* hydroxylated (0001) surface of α-quartz SiO2 with 9.7 geminal Si-OH groups per nm², etch step (*O)2SiF2 + HBr(g) → (*O)SiBrF2 + *OH (HBr breaking the Si-O back bond), 1.44 nm² surface cell: r²SCAN+rVV10 (remark: charges from the smooth valence density) total Bader charge of the gas-derived atoms at the transition state 0.02 e, Bader charge summed over all atoms from the incoming gas in the adsorbed-product configuration 0.01 e
* β-Si3N4(0001) with 6.0 × 10¹⁴ NH2/cm² and 6.0 × 10¹⁴ NH/cm², etch step (*N)2(*NH)ZrF + HF(g) → (*N)2ZrF2···*NH2 (HF adding across the Zr-N back bond (to *NH); Zr in place of the reacting Si atom; the site also has a dative bond to *NH), 1.50 nm² surface cell: r²SCAN+rVV10 (remark: charges from the smooth valence density) total Bader charge of the gas-derived atoms at the transition state -0.04 e, Bader charge summed over all atoms from the incoming gas in the adsorbed-product configuration -0.27 e
* bare wurtzite ZnO(10-10), etch step PF3(g) → F (on 2 Zn) + PF2 (on 1 O and 1 Zn) (PF3 breaking its P-F bond), 1.34 nm² cell: r²SCAN+rVV10 (remark: the saddle covers only a later part of the step; charges from the smooth valence density) total Bader charge of the gas-derived atoms at the transition state -0.03 e